Simulation summary

[r2SCAN+D3(BJ)-ATM+SOC] Mg2Y3Au2AgIn (space group Amm2, orthorhombic): density of states N(E) averaged over approximately EF ± 0.2 eV = 0.639 states/eV per atom
[r²SCAN] Mg3RhCu2In3 (space group P-62m), (10-10) surface, 13.1 Å film (remark: doubtful): density of states N(E) averaged over approximately EF ± 0.2 eV = 0.350 states/eV per atom
[vdW-DF3-opt1] Mg6In2N(1 1 1) slab (space group Fm-3m, cubic), 20.4 Å film: density of states N(E) averaged over approximately EF ± 0.2 eV = 0.417 states/eV per atom
[MS0] Pd3Au4(0 1 0) slab (space group Immm, orthorhombic), 5.9 Å film: density of states N(E) averaged over approximately EF ± 0.2 eV = 0.751 states/eV per atom
[HSE] Mn6CN2(11-20) slab (space group P-31m, trigonal), 9.4 Å film: density of states N(E) averaged over approximately EF ± 0.2 eV = 0.259 states/eV per atom, spin polarisation of the electronic states near the Fermi level = -4.21 %, maximum site-projected spin moment = 3.466 Bohr magnetons
[r²SCAN] Ru3RhPt2(11-20) slab (space group P3m1, trigonal), 8.1 Å film: density of states N(E) averaged over approximately EF ± 0.2 eV = 1.438 states/eV per atom
[HSE] FeNi5(1 1 0) slab (space group P4/mmm, tetragonal), 5.2 Å film: density of states N(E) averaged over approximately EF ± 0.2 eV = 0.227 states/eV per atom, spin polarisation of the electronic states near the Fermi level = -0.07 %, maximum site-projected spin moment = 3.371 Bohr magnetons
[GGA-PBEsol] MoGeO2(11-20) slab (space group R-3m, rhombohedral), 8.4 Å film: density of states N(E) averaged over approximately EF ± 0.2 eV = 0.349 states/eV per atom
[vdW-DF-cx] YPt2Al (space group P63/mmc, hexagonal): density of states N(E) averaged over approximately EF ± 0.2 eV = 0.497 states/eV per atom
[r2SCAN+rVV10] RuB (ruthenium monoboride) (space group I41md, tetragonal), (1 1 0)-oriented surface, 7.0 Å film: density of states N(E) averaged over approximately EF ± 0.2 eV = 0.708 states/eV per atom
[r²SCAN] Ru2PtNiAl4(1 1 0) slab (space group P4/mmm, tetragonal), 8.5 Å film: density of states N(E) averaged over approximately EF ± 0.2 eV = 0.412 states/eV per atom
[r2SCAN+SOC] ZrVAg(1 0 0) slab (space group P4/nmm, tetragonal), 10.7 Å film: density of states N(E) averaged over approximately EF ± 0.2 eV = 1.010 states/eV per atom
[r²SCAN] Zr5CN4 (space group Immm), (010) surface, 9.1 Å film: density of states N(E) averaged over approximately EF ± 0.2 eV = 0.305 states/eV per atom
[HSE12] LaYSbO2 (space group I4mm, tetragonal): density of states N(E) averaged over approximately EF ± 0.2 eV = 0.126 states/eV per atom
[r²SCAN] IrNiCuAl(1 1 0) slab (space group F-43m, cubic), 6.2 Å film: density of states N(E) averaged over approximately EF ± 0.2 eV = 0.884 states/eV per atom
[GGA-PBEsol] CePt (space group Cmcm, orthorhombic): density of states N(E) averaged over approximately EF ± 0.2 eV = 3.065 states/eV per atom, mean carrier speed at the Fermi energy = 1.268 10⁵ m/s, spin polarisation of the electronic states near the Fermi level = 46.56 %, maximum site-projected spin moment = 0.343 Bohr magnetons
[r²SCAN] HfIrGe(11-20) slab (space group P63mc, hexagonal), 10.6 Å film (remark: doubtful: the cells may differ in a second way, such as a distortion that only some of them made, so their differences needn't come from the stated change): density of states N(E) averaged over approximately EF ± 0.2 eV = 0.269 states/eV per atom
[GGA-PBEsol] Nb3Ir4Zn(1 1 0) slab (space group P4/mmm, tetragonal), 4.0 Å film: density of states N(E) averaged over approximately EF ± 0.2 eV = 0.852 states/eV per atom
[HSE] ScAuIn(10-10) slab (space group P63/mmc, hexagonal), 8.3 Å film: density of states N(E) averaged over approximately EF ± 0.2 eV = 0.469 states/eV per atom
[HISS+SOC] La2AlSi(0 1 0) slab (space group Amm2, orthorhombic), 9.0 Å film: density of states N(E) averaged over approximately EF ± 0.2 eV = 0.724 states/eV per atom
[vdW-DF2] Ni5Ga4Al (space group P4/mmm): density of states N(E) averaged over approximately EF ± 0.2 eV = 0.396 states/eV per atom
[r2SCAN+rVV10] MgRuCoSi(1 1 0) slab (space group F-43m, cubic), 8.2 Å film: density of states N(E) averaged over approximately EF ± 0.2 eV = 0.735 states/eV per atom
[r2SCAN+SOC] BaPt2GeBi (space group P21/m, monoclinic): density of states N(E) averaged over approximately EF ± 0.2 eV = 0.331 states/eV per atom
[WC] CaF2-type iron disilicide(1 1 0) slab, 7.6 Å film: density of states N(E) averaged over approximately EF ± 0.2 eV = 0.708 states/eV per atom